[PBEsol] w-AlN with 25% of the cation sites occupied by Mg and 25% by Zr (dopants filling adjacent c-planes in sequence), stress-free, Al24Mg12Zr12N48 cell (remark: the same calculation in r2SCAN+rVV10 missed its lab check): thickness coupling coefficient kt² = 10.2 %